{"compound": "SiGe5N8", "space_group": "Pm", "system": "neutral Ge vacancy (site 2 of 5), 28-atom cell", "method": "r2SCAN meta-GGA", "theoretical largest spacing between adjacent energy levels near the Fermi level [eV]": 1.234, "theoretical E_gap (HOMO-LUMO) [eV]": 0.000}
{"compound": "ordered Mg0.75Cd0.25S", "space_group": "R3m, #160", "system": "with -1.5% equibiaxial strain applied parallel to (111)", "method": "DFT (PBEsol)", "theoretical largest spacing between adjacent energy levels near the Fermi level [eV]": 2.618, "theoretical E_gap (HOMO-LUMO) [eV]": 2.618}
{"compound": "ordered InSb0.25As0.75", "space_group": "P-43m, #215", "system": "point defect Sn(Sb), substituted fraction x = 1/4", "method": "B3LYP", "remark": "doubtful: the k-mesh, or the interpolation on it, may be too coarse", "theoretical largest spacing between adjacent energy levels near the Fermi level [eV]": 0.543, "theoretical E_gap (HOMO-LUMO) [eV]": 0.543, "total spin magnetic moment of the cell [μB]": 3, "largest atomic spin magnetic moment [μB]": 0.386}
{"compound": "Ge3Si3N8", "space_group": "C2", "system": "O substituting for N (site 1 of 4), 6.25% O", "method": "DFT-LDA", "remark": "doubtful", "theoretical largest spacing between adjacent energy levels near the Fermi level [eV]": 0.985}